DFT results

[HISS+SOC] Ga₂AlTe₄ (space group #121): computed energy band gap = 0.00 eV